Simulation summary

r2SCAN predicts that Ni2GeSe3 [Imm2] has a centre of gravity of the occupied Se 4p states with respect to the Fermi energy of -4.49 eV.
r2SCAN predicts that monoclinic LaScMn2Si2C [No. 8] has a centre of gravity of the occupied Mn 3d states with respect to the Fermi energy of -2.77 eV, a 3p orbital population per Si atom (occupied states) of 3.2, a centre of gravity of the occupied Si 3p states with respect to the Fermi energy of -3.05 eV, a 2p orbital population per C atom (occupied states) of 3.4 and a centre of gravity of the occupied C 2p states with respect to the Fermi energy of -3.13 eV.
r2SCAN gives monoclinic Na3Mn2PuSe6 [No. 12] a centre of gravity of the occupied Se 4p states with respect to the Fermi energy of -2.53 eV.